| Formula | Symmetry | System | Method | Remark | γ_surf [J m-2] |
|---|---|---|---|---|---|
| CuHf5Rh4 | P4/mmm | (110) facet, 9.2 Å thin film | vdW-DF3-opt2 | doubtful: it includes the strain energy of another functional's geometry | 1.9 |
| GePtZr | P63mc | (11-20) facet, 8.6 Å thin film | HSE06 | doubtful: it includes the strain energy of another functional's geometry | 2.1 |
| CoMoRu2 | P-6m2 | (11-20) facet, 8.1 Å thin film | PBEsol | - | 3.0 |
| AlTa2W | P4/mmm | (110) facet, 9.4 Å thin film | PET-MAD-S 1.6 (machine-learned potential) | - | 2.5 |
| Cu2NiRu | R3m | (11-20) facet, 3.9 Å thin film | HSE06 | doubtful: it includes the strain energy of another functional's geometry | 1.6 |
| In5N2P2Sb | I-4m2 | (100) surface, 3.9 Å film | PBEsol | - | 0.5 |
| OZr3 | R-3c | (10-10) facet, 8.1 Å thin film | r²SCAN+rVV10 | doubtful: it includes the strain energy of another functional's geometry | 2.2 |
| AlSb | P42/mnm | (100) surface, 7.5 Å film | HSE06 | doubtful: it includes the strain energy of another functional's geometry | 0.2 |
| Nb3Au2 | I4/mmm | (110) surface, 4.8 Å film | PET-OMAD-S (machine-learned potential) | - | 1.7 |
| In2Pt3Sb | Cmcm | (010) facet, 3.5 Å thin film | r2SCAN | - | 0.8 |
| CaCu2Si | R-3m | (11-20) facet, 6.1 Å thin film | HSE06 | doubtful: it includes the strain energy of another functional's geometry | 1.2 |
| MoCo2 | P63/mmc | (10-10) surface, 8.0 Å film | PBEsol | doubtful | 3.1 |
| Ni5Pt2 | C2/m | (001) facet, 5.7 Å thin film | HSE06 | doubtful: it includes the strain energy of another functional's geometry | 1.8 |
| Ti6Al2C | Fm-3m | (111) surface, 4.7 Å film | PBEsol | - | 2.1 |
| Br2ORb4 | I4/mmm | (100) facet, 5.4 Å thin film | HSE06 | - | 0.1 |
| BaInRh2 | R-3m | (10-10) facet, 6.7 Å thin film | r2SCAN | - | 1.2 |